Computed values

Crystal	Space group	Functional	Remark	Lowest Γ-point phonon frequency excluding acoustic modes (imaginary reported as negative) [1/cm]
TaVP2	Imm2	GGA-PBE	-	174.0
ZnI2O6	P3	SevenNet-l3i5+D3(BJ) (machine-learned potential)	-	93.25
Al4GeO8	C2/m	MACE-MPA-0 (machine-learned potential)	-	156.9
Cs3BrI2	Cmmm	MACE-MPA-0 (machine-learned potential)	-	23.94
CdHgSeTe	P3m1	SevenNet-0 (machine-learned potential)	-	23.96
Zn4SSeTe2	Cm	Stillinger-Weber (force field)	-	73.36
PbSn4Se5	I4/mmm	PET-OMat-S (machine-learned potential)	-	-41.66
Nb2Cr2CN	P4mm	SevenNet-0 (machine-learned potential)	-	98.89
HfTiGe2Si2	C2	PET-MAD-S 1.6 (machine-learned potential)	-	105.6
HfTi2Fe	P4/mmm	PET-OMat-S (machine-learned potential)	-	125.0
RhNi2Al3	C2/m	GGA-PBEsol	-	82.50
Ga3SeS2	C2/m	PBE+D3(BJ)	-	62.24
Bi4PO4Cl	C2/m	SevenNet-l3i5 (machine-learned potential)	-	22.58
Co2CSe	Pmn2_1	MACE-MPA-0 (machine-learned potential)	-	70.73
Au2Cu2InSn	I4mm	PET-MAD-S 1.6 (machine-learned potential)	-	37.90
Pb4SnSeTe4	R3m	PET-OMAD-S (machine-learned potential)	-	30.93
Sc3In2N5	C2/m	GGA-PBEsol	-	112.7
WTiO4	Pmn21	MACE-MPA-0 (machine-learned potential)	doubtful: it relaxed to a cell whose proportions differ from the given one's by over 8%	-167.5
RuNiSi4	P4/mmm	MACE-MPA-0 (machine-learned potential)	doubtful: it relaxed to a cell whose proportions differ from the given one's by over 8%	93.10
WMo2Si6	C222	PET-OMAD-S (machine-learned potential)	-	160.2
Al5PAs3Sb	R3m	GGA-PBE	-	44.56
Nb2AsP	Cm	PET-OMat-S (machine-learned potential)	-	135.6
AuInSeTe	R3m	GGA-PBE	-	27.80
MgCdZn4O6	Cm	MACE-MPA-0 (machine-learned potential)	-	84.66
BiSbSTe2	R3m	MACE-MPA-0+D3(BJ) (machine-learned potential)	-	50.67
Ta2NbC3	P-3m1	PET-OMat-S (machine-learned potential)	-	85.92
PaSb2	P4/nmm	MACE-MPA-0 (machine-learned potential)	-	54.36
CoZn	P6/mmm	PET-OMat-S (machine-learned potential)	-	47.08
RbAlO2	Pna21	SevenNet-0 (machine-learned potential)	-	35.05
Bh CoPt	-	GGA-PBEsol	-	143.6
HfTi2N3	I4/mmm	PET-OMAD-S (machine-learned potential)	-	154.5
Ga2Al3PSb4	R3m	PET-OMat-S (machine-learned potential)	-	37.14